First-principles data

According to r2SCAN meta-GGA, interstitial La in amorphous WN (initially placed in the largest voids and relaxed, averaged over sites) (remark: a learned potential made the glass) has a q_Bader(La) at the lowest-barrier saddle point of 1.68 e, a V_B(La) at the TS of the lowest-E_a hop of 18.5 Å^3, a magnetic moment of La at the saddle point of the jump with the lowest migration barrier of 0.0 μB and a d_min(La–X), X = any atom, at the lowest-energy-barrier saddle point of 2.32 Å.